crystal & space group & case & method & remark & result \\
\hline
amorphous gallium-zinc oxide (2:1 Ga:Zn) & - & Zn atom (bonded to 6 O; 4.00 Å from the defect) at interstitial H (charge -1; as H on metal; nearest metals Ga at 1.6 Å, Zn at 1.9 Å, Ga at 3.0 Å, Ga at 3.3 Å and Ga at 3.6 Å) & LAK on r2SCAN geometries & such values missed their lab check; a learned potential made the glass; usually not the lowest form at this charge; includes a lasting rearrangement of the glass & ⁶⁷Zn quadrupolar coupling constant C_Q -23.7 MHz \\
Nb_5 cluster on α-cristobalite SiO₂(101) with 4.9 single silanols per nm² & - & most favorable adsorption geometry found, cluster unreacted with the surface & DFT-PBEsol & the same calculation in r2SCAN+rVV10 missed its lab check; may include a change of the surface itself; rests on an intact structure that is metastable against reacting with the surface & cluster binding energy per atom vs. separated adatoms on the surface (positive = bound) 3.81 eV; dissociation energy for loss of one atom as an isolated adatom 5.36 eV; ΔE per atom relative to bulk metal 2.85 eV; energy cost of dividing into two surface-bound clusters with 3 and 2 atoms 4.84 eV \\
α-Al₂O₃(0001) slab with a fluorinated surface holding 15.3 F per nm² & - & ligand transfer F* + SiFCl3 → Cl* + SiF2Cl2, which hands Cl to a top Al atom (originally bonded to 3 O and 3 F), simulation cell with a 1.37 nm² cross-section parallel to the surface & r2SCAN+rVV10 & - & zero-point energy correction to the activation barrier, relative to the adsorbed state -0.04 eV; zero-point energy correction to the transition-state energy, relative to the separated reactants -0.04 eV; ZPE correction to E_ads before reaction 0 eV \\
H₃PO₄ attack on a Ga(OH)₂(H₂O)-PH₂ cluster representing GaP with Ga–P bond rupture in aqueous medium & - & microsolvated by 3 extra waters, 1 mol/L etchant, metal binds the entering ligand first & ωB97M-V/C-PCM//B3LYP-D4 & this method missed its lab check; includes the metal's uptake of water; the metal may hold too few waters & ΔG of TS2 vs. separated reactants (H transfer, 25 °C) 23.0 kJ mol⁻¹ \\
initially bare CoSi2(111), ending in a Si-Co-Si trilayer, after adsorbing 12.8 Cl per nm² & - & removal of one surface atom as SiCl4(g), 1.10 nm² cell & RPBE//r2SCAN+rVV10 & not checked against measurements; a rebuilt layer, which a real surface needn't reach; an upper bound & E_rem, lowest value among the sites found, any ligands sourced from the surface -0.67 eV \\
m-hafnium oxide & - & vacancy on the O sublattice paired with a vacancy on the O sublattice, O sites: CN = 4 to Hf, d_avg = 2.20 Å, and CN = 3 to Hf, d_avg = 2.08 Å, M = 1 μB (q = +1), 0 μB (q = 0) & HSE06 + one-dimensional multiphonon theory & other routes probably dominate; depends on where the coupling is taken; such values missed their lab check badly, and real capture can be far faster & direct NMP electron capture cross section, 300 K, charge state +1 4.9e-17 cm²; direct NMP electron capture cross section, 150 K, charge state +1 3.5e-17 cm²; direct NMP electron capture cross section, 450 K, charge state +1 8.5e-17 cm²; direct multiphonon rate coefficient for electron capture at room temperature into the defect with initial charge q = +1 4.6e-10 cm³/s; thermal activation energy of σn near 300 K, electron capture at q = +1 0.03 eV \\
bare Ni(111) surface & - & ordered monolayer of the carboxylic acid C13H10O2 (R-COOH → RCOO* + ½ H2, R = biphenyl-4-yl), packing density 4.81 molecules/nm², 2 per supercell & rev-vdW-DF2 & this kind of calculation missed its lab check; such tilts were far too large & average chain tilt angle with respect to the surface normal 2 ° \\
Si diffusing along a symmetric Σ5 (310)[001] tilt boundary in BCC tungsten & - & - & DFT (r2SCAN) & this method missed its lab check & segregation energy from the energetically most favorable site in bulk tungsten (negative if exothermic) -1.13 eV \\
borosilicate glass with an atomic ratio B:Si = 4:15 (modeled as Si₃₀B₈O₇₂) & - & reaction B-O + HCl → B-Cl + H-O of one molecule with one B-O bond, one typical scissile bond of 1.36 Å, first coordination shell of the attacked B: 3 O, of the leaving O: 1 B and 1 Si subtending 149° & PBE0-D3(BJ) on r2SCAN+rVV10 geometries & not checked against measurements; the glass is a bond-switching model & energy of the pre-reaction complex relative to the gas-phase molecule and the bare glass -0.23 eV \\
tantalum interstitial in amorphous Ir₄₅Ta₅₅ & - & initial guess: largest voids, structure relaxed, mean across sites & DFT (r2SCAN) & this method missed its lab check; a learned potential made the glass; other atoms move most in some hops; single hops understate the barrier to diffusion & lowest hopping barrier (single jump) 1.63 eV \\
amorphous In-Zn oxide (In:Zn = 1:1) & - & O atom (of a hydroxyl; neighbours In at 2.08 Å (which has 5 O), In at 2.32 Å (6 O), In at 2.39 Å (6 O); H at 1.013 Å; 1.01 Å from the defect) at interstitial H (charge +1; as a hydroxyl; nearest metals Zn at 2.5 Å, In at 2.6 Å, In at 2.6 Å, In at 2.7 Å and In at 3.1 Å), 1 eV broadening, energy scale calibrated to ZnO's measured peak & r2SCAN with half a core hole & not checked against measurements; a learned potential made the glass; includes a lasting rearrangement of the glass & cross section at the 1st of 2 maxima in the O K-edge NEXAFS spectrum 0.88 Mb; oxygen K-edge photoabsorption cross section at peak 2 of 2 1.29 Mb \\
bare GaSb(110) & - & etch step *GaBr + HBr(g) → *GaBr-Br + H (on 1 Sb), where Br is shared with Ga (HBr splitting its H-Br bond; once the site has reacted with 1 HBr), 1.58 nm² cell & rev-vdW-DF2//r2SCAN+rVV10 & not checked against measurements; a barrierless path may exist; a higher saddle may lie on the way; the molecule first splits at other atoms; the saddle covers only a later part of the step & barrier height above the first point on the reaction path 0.75 eV; barrier height relative to the separated reactants -0.26 eV \\
H/InN(0001) & - & reaction GaH(g) → GaH* (adsorption of a growth species), θ_H = 0.75 ML, cell area 1.30 nm² & rev-vdW-DF2//r2SCAN+rVV10 & not checked against measurements & Ead (< 0 for a bound adsorbate) -2.17 eV \\
rutile GeO2 & P42/mnm & Tc on Ge's site, charge -1, spin 1, about D2h symmetry, nucleus: O with 3 Ge at 1.85 to 1.93 Å, 3.47 Å from the atom with the most spin, mean of 4 alike & r2SCAN on HSE06 geometries & - & CQ(¹⁷O) 7.80 MHz; N↑ − N↓ in the atom's Voronoi cell 0.000 electrons \\
Ni(CO)(a) → Ni(a) + CO(a) on the NiAl(100) surface terminated by Al & - & - & r2SCAN+rVV10//rev-vdW-DF2 & the same calculation in rev-vdW-DF2 missed its lab check; the barrier may be too low, as DFT didn't follow the whole path & Ea from the adsorbed reactant 1.28 eV \\
amorphous indium gallium zinc oxide with an atomic ratio of In:Ga:Zn = 3:1:2 & - & O atom (bonded to 3 In and 1 Zn; to 4 In without the defect; 3.84 Å from the defect) at two interstitial H from a split H2 (charge 0; as one H on metal and a hydroxyl; the metals nearest to either H are Zn at 1.6 Å, Zn at 1.9 Å, Ga at 2.3 Å, Zn at 2.5 Å and In at 2.7 Å) & LAK on r2SCAN geometries & such values missed their lab check; a learned potential made the glass; includes a lasting rearrangement of the glass & ¹⁷O quadrupolar coupling constant C_Q 2.18 MHz \\